Calculated properties

| crystal | symmetry | system | functional | remark | result | observed |
|---|---|---|---|---|---|---|
| Zn₂NaGe₂ | I4/mmm, No. 139 | uniaxially strained by +1% along [001] | DFT (PBEsol) | - | volume 18.8 Å³ per atom | - |
| Ta3NbC4 | Cmmm | - | r2SCAN meta-GGA | - | formation energy -0.72 eV per atom | - |
| Ti₃Hf₂N₅ | R-3m, No. 166 | - | MACE-MPA-0 (machine-learned potential) | - | volume 10.5 Å³ per atom | - |
| NbTiO4 | Pc | - | DFT (PBE) | - | calculated band gap 0.00 eV | - |
| Zn₄SeTe₃ | R3m, No. 160 | uniaxially strained by -0.75% along [0001] | Stillinger-Weber (force field) | - | energy relative to the unstrained cell 0.381 meV/atom; uniaxial stress, positive in tension -0.583 GPa | - |
| tin monocarbide (SnC) | P6₃mc, No. 186 | +3% [1-100]/[11-20] shear strain | DFT (PBEsol) | - | hole mass (harmonic mean over directions) 0.193 m_e; energy relative to the unstrained cell 3.947 meV/atom; shear stress 2.654 GPa | - |
| Co₆ZrHfB | P4mm, No. 99 | - | DFT (PBE) | - | density 9.678 g/cm³; mean distance to the nearest neighbour 2.231 Å; lattice constant a 3.848 Å; lattice constant c 7.346 Å; mean distance from the Co site to its first shell of neighbours 2.498 Å | - |
| Janus SnSSe | P3m1 | - | DFT-LDA | - | hole mass (harmonic mean over directions) 0.618 m_e; shear modulus (Hill average) 21.83 GPa; Young's modulus (Hill average) 55.06 GPa; elastic constant C11 121.2 GPa; elastic constant C12 35.64 GPa | - |
| ditantalum boride (Ta₂B) | P-3m1, No. 164 | - | DFT (PBEsol) | - | formation energy -0.37 eV per atom | - |
| MgSnCdO₃ | Pmm2, No. 25 | - | r2SCAN meta-GGA | - | hole mass (harmonic mean over directions) 1.306 m_e | - |
| yttrium orthotantalate (YTaO₄) | P-4m2, No. 115 | - | SevenNet-l3i5+D3(BJ) (machine-learned potential) | without LO-TO splitting | highest zone-center phonon 672 cm⁻¹ | YTaO4 (M fergusonite (monoclinic)): highest zone-centre phonon 825 cm⁻¹ (Raman-active modes only, Raman spectroscopy) |
| Li2Ag | P6/mmm | - | DFT (PBE) | - | lowest optical phonon at the zone centre (negative if imaginary) -101.4 cm⁻¹ | - |
| antifluorite dilithium telluride | - | - | r2SCAN meta-GGA | - | lattice constant a 6.499 Å; density 3.423 g/cm³; mean distance to the nearest neighbour 2.814 Å; shortest distance from Li to its first shell of neighbours 2.814 Å; longest distance from Li to its first shell of neighbours 2.814 Å | a = 6.5 Å (fluorite, X-ray diffraction), density 3.39 g/cm³ (fluorite, X-ray) |
| Te₃MoO₁₂ | P4/m, No. 83 | - | r2SCAN meta-GGA | doubtful: it includes the strain energy of another functional's geometry | formation energy -1.12 eV per atom | - |
| Re₂SeTe₃ | P3m1, No. 156 | - | rev-vdW-DF2 | - | volume 24.4 Å³ per atom | - |
| SnMgO₂ | Pm, No. 6 | - | rev-vdW-DF2 | - | volume 15.4 Å³ per atom | - |
| MoWTiTa | Pmmn, No. 59 | uniaxially strained by +3% along [100] | DFT (PBEsol) | - | volume 16.2 Å³ per atom | - |
| Rb4PdPtC4 | C2/m | +4.5% shear strain between [010] and [100] | DFT (PBE) | doubtful | hole mass (harmonic mean over directions) 0.513 m_e | - |
| GaBCO | - | nanosheet, constrained to the AlBCO lattice | HSE06 hybrid DFT | - | calculated smallest direct gap 2.746 eV | - |
| Ni3Cu5 | P2/m | +1.5% biaxial strain in the (010) plane | revPBE | - | volume 12.0 Å³ per atom | - |
| SnCdCu₂O₄ | I4mm, No. 107 | - | MS2 | doubtful: it includes the strain energy of another functional's geometry | formation energy -0.80 eV per atom | - |
| hexagonal tungsten monocarbide | - | - | MACE-MPA-0 (machine-learned potential) | without LO-TO splitting | highest zone-center phonon 614 cm⁻¹ | - |
| Ba2AlTaO6 | P4/mmm | - | r2SCAN meta-GGA | - | formation energy -3.29 eV per atom | - |
| Tl₂BrCl | P4/mmm, No. 123 | - | r2SCAN+rVV10 | doubtful | hole mass (harmonic mean over directions) 0.354 m_e | - |
| Ge5Si | Imm2 | - | RPBE | without LO-TO splitting | highest zone-center phonon 360 cm⁻¹ | - |
| NiPtGeSi | Pmn2₁, No. 31 | +2.25% [100]/[010] shear strain | DFT-LDA | - | density of states at the Fermi level 0.313 states/eV per atom | - |
| AlGa₄InN₆ | Cm, No. 8 | - | DFT (PBEsol) | - | calculated smallest direct gap 1.766 eV | - |
| lead monoselenide (PbSe) | - | nanosheet, +2.4% in-plane biaxial strain | HSE06@PBE | - | electron affinity 3.16 eV | - |
| Li₂I₃ | R-3c, No. 167 | - | DFT (PBE) | - | volume 31.7 Å³ per atom | - |
| ZnMnO₃ | R32, No. 155 | (0001)-plane biaxial strain: -3% | DFT (PBEsol) | - | largest spin moment on one atom 2.207 μB; mean in-plane stress, positive in tension -10.95 GPa | - |
| SnSi₇C₈ | R3m, No. 160 | (0001)-plane biaxial strain: -0.5% | GFN1-xTB (tight binding) | - | electron effective mass 0.75 electron masses | - |
| NiAu₂Fe | P4/mmm, No. 123 | - | PET-OMat-S (machine-learned potential) | not the ground state | bulk modulus 148 GPa | - |